Simulation summary

According to r²SCAN, MnTc2O6 [P-31m] has a formation energy of -1.76 eV atom⁻¹.
According to r2SCAN+rVV10, trigonal PdAs₂S₄ [P3, No. 143] has a magnetization M of 0.00 Bohr magnetons per atom.
At the r²SCAN level, monoclinic CaPt₃P₂F₂ [C2/m, No. 12] (nonmagnetic calculation) shows a theoretical density of 9.46 g/cm^3, a cohesive energy per atom of 5.28 eV atom⁻¹ and a D(E_F) of 0.228 per eV per atom.
According to r2SCAN+rVV10, monoclinic ordered Ta₀.₅Nb₀.₅Sb [C2/m, No. 12] has a formation energy ΔE_cp relative to the most competing phases of 14 meV atom⁻¹ and a D(E_F) of 0.31 per eV per atom.